Calculated properties

| compound | space group | system | theory | remark | result |
|---|---|---|---|---|---|
| Cr-Co compound Cr3Co | - | (001) surface slab, about 8 Å thick ({110} on the underlying cubic axes), with Cu for the outermost Co | r2SCAN | doubtful | density of states within about 0.2 eV of the Fermi level 0.764 states/eV per atom; spin polarisation near the Fermi level 26.15 %; largest spin moment on one atom 2.981 μB |
| tetragonal Hf-Pd-Au compound HfPd4Au4(100) | I4/mmm, tetragonal | 8.6 Å film | PET-MAD-S 1.6 (machine-learned potential) | - | surface energy 1.54 J/m² |
| trigonal rubidium thallium zinc antimonide RbTlZn2Sb2 | P-3m1, trigonal | neutral zinc vacancy (V_Zn), 24-atom cell | WC | doubtful: the moment doesn't fit the electron count, so bands are partly filled on this k-mesh | net spin moment of the cell 1.034 μB; largest spin moment on one atom 0.205 μB |
| monoclinic iron cobalt silicide Fe8Co2Si(100) | C2/m, monoclinic | 13.7 Å film | PBEsol | - | mean distance to the nearest neighbour 2.390 Å; distance between the film's outermost nuclei 12.81 Å; shortest distance between two atoms 2.323 Å |
| orthorhombic Li3KCs2Se3O12 | Imm2, orthorhombic | - | HSE06 | - | density 3.113 g/cm³; mean distance to the nearest neighbour 1.899 Å; lattice constant a 5.724 Å; lattice constant b 17.23 Å; lattice constant c 8.163 Å; mean distance from Cs to its 16 nearest neighbours 3.432 Å |
| tetragonal Ti-V-Au compound Ti2VAu | P4_2/mmc, tetragonal | tungsten substituting for titanium (W_Ti), 1 in 16 | r2SCAN | - | substitution energy 0.89 eV |
| ThSi2-type YSi2 | I4_1/amd, tetragonal | - | M06-SX | - | density of states within about 0.4 eV of the Fermi level 0.339 states/eV per atom |
| monoclinic Al5P4As | Cm, monoclinic | neutral arsenic-on-phosphorus antisite defect (As_P) (site 1 of 4), 50-atom cell, from the pure elements | PBEsol | - | defect formation energy 0.31 eV |
| tetragonal Rh-Zn-In compound Rh2ZnIn5 | P4_2/m, tetragonal | neutral rhodium vacancy (V_Rh), 32-atom cell, from the pure elements | PBEsol | - | defect formation energy 1.69 eV |
| monoclinic lanthanum nickel silicide La2Ni3Si2 | C2/m, monoclinic | - | PET-OMat-S (machine-learned potential) | - | lowest optical phonon at the zone centre (negative if imaginary) 70.13 cm⁻¹ |
| trigonal TiNb2SiC4 | P3m1, trigonal | neutral carbon vacancy (V_C) (next to 4 Nb), 32-atom cell | revTPSS | - | density of states within about 0.4 eV of the Fermi level 0.363 states/eV per atom |
| monoclinic SnHgAg2Se2Te2 | C2, monoclinic | gold substituting for silver (Au_Ag), 1 in 8 | BEEF-vdW | doubtful: it includes the strain energy of another functional's geometry | substitution energy 0.32 eV |
| tetragonal Ta-Au-Cu compound TaAu2Cu(110) | P4mm, tetragonal | 8.1 Å film | r2SCAN | - | work function 4.58 eV |
| tetragonal MoSiGe | I4mm, tetragonal | - | HSE06 | - | density of states within about 0.4 eV of the Fermi level 0.074 states/eV per atom |
| orthorhombic Y-Ir-In compound Y5Ir2In4 | Pbam, orthorhombic | neutral indium-on-iridium antisite defect (In_Ir), 44-atom cell, from the pure elements | OFR2 | doubtful: it includes the strain energy of another functional's geometry | defect formation energy 1.01 eV |
| trigonal CdGeTeO6 | P312, trigonal | - | r2SCAN0 | - | theoretical widest gap near the Fermi level 5.069 eV; theoretical gap between filled and empty levels 5.069 eV |